Simulation summary

Compound	Case	Method	Remark	Initial-state energy (molecule next to the bond) referenced to the free gas and the bare glass [eV]
LaAlO$_3$ with an amorphous structure	reaction Al-O + CH3OH → Al-OCH3 + H-O of one molecule with one Al-O bond, at one 1.78 Å bond picked for a low transition state and for a low product, with the attacked Al bonded to 4 O, and the leaving O to 3 Al and 1 La at angles of 91°, 92° and 175° to the bond	rev-vdW-DF2 on r2SCAN+rVV10 geometries	not checked against measurements; a learned potential made the glass; the search is unsure in glasses with a metal	0.29
P2O5-SiO2 glass with an atomic ratio Si:P of 8:1 (model composition Si$_{32}$P$_4$O$_{74}$)	reaction Si-O + CH3OH → Si-OCH3 + H-O of one molecule with one Si-O bond, at a typical Si–O–Si linkage of 162°, breaking bond 1.61 Å, target Si bonded to 4 O, leaving O to 2 Si	r2SCAN on r2SCAN+rVV10 geometries	not checked against measurements; the glass is a bond-switching model	-0.15
silicon-rich amorphous SiN:H network in which H makes up 13% of the atoms (Si$_{52}$N$_{56}$H$_{16}$ cell)	reaction Si-H + HCl → Si-Cl + H2 of one molecule with one Si-H bond, representative 1.49 Å bond, attacked Si with 1 H, 1 N and 2 Si neighbours, leaving H with 1 Si neighbours	rev-vdW-DF2 on r2SCAN+rVV10 geometries	not checked against measurements; the glass is a bond-switching model	-0.07
ZrO$_2$ with an amorphous structure	reaction Zr-O + CH3OH → Zr-OCH3 + H-O of one molecule with one Zr-O bond, one 2.18 Å Zr–O bond selected for low product energy, attacked Zr with 6 O neighbours, leaving O with 4 Zr neighbours at 100°, 103° and 106° to the bond	rev-vdW-DF2 on r2SCAN+rVV10 geometries	not checked against measurements; a learned potential made the glass; other bonds change too; the search is unsure in glasses with a metal	0.49
amorphous InGaZnO4	reaction Ga-O + H2O → Ga-OH + H-O of one molecule with one Ga-O bond, at one 1.87 Å bond picked as typical, with the attacked Ga bonded to 5 O, and the leaving O to 1 Ga, 2 Zn and 1 In at angles of 103°, 106° and 131° to the bond	r2SCAN on r2SCAN+rVV10 geometries	not checked against measurements; a learned potential made the glass; other bonds change too; the search is unsure in glasses with a metal	-0.03
a-SiCN:H with 21 at.% H (modeled as Si$_{46}$N$_{32}$C$_{26}$H$_{28}$)	reaction Si-N + H2 → Si-H + H-N of one molecule with one Si-N bond, at one Si–N bond (1.94 Å) chosen for its low-lying transition state, where the attacked Si has 2 N and 2 C neighbors and the leaving N has 3 Si, at 103° and 144° to the bond	rev-vdW-DF2 on r2SCAN+rVV10 geometries	not checked against measurements; the glass is a bond-switching model; this glass's gap and easiest reactions may be those of defects	0.43
Al$_3$O$_3$N with an amorphous structure	reaction Al-N + H2 → Al-H + H-N of one molecule with one Al-N bond, one representative site: d(Al–N) = 1.97 Å, attacked Al neighbors 3 O + 2 N, leaving N neighbors 4 Al, ∠Al–N–Al = 88°, 98°, 124° from this bond	r2SCAN+rVV10	not checked against measurements; a learned potential made the glass; other bonds change too; the search is unsure in glasses with a metal	0.95
amorphous As2Se3	reaction As-As + HCl → As-Cl + H-As of one molecule with one As-As bond, at one 2.53 Å bond picked for a low product, with the attacked As bonded to 2 Se and 1 As, and the leaving As to 1 Se and 2 As at angles of 85° and 95° to the bond	rev-vdW-DF2 on r2SCAN+rVV10 geometries	not checked against measurements; a learned potential made the glass	0.01